First-principles data

| Formula | Symmetry | Functional | Remark | Result |
|---|---|---|---|---|
| tetragonal Ti3Rh2 | P4/mmm, tetragonal | DFT (r2SCAN) | the crystal is unstable | energy given off on taking up H2 1.61 eV per molecule |
| Nb3Ir | Pm-3n | DFT (r2SCAN) | - | energy given off on taking up H2 0.49 eV per molecule; mass that the first step takes up as H2 0.86 % |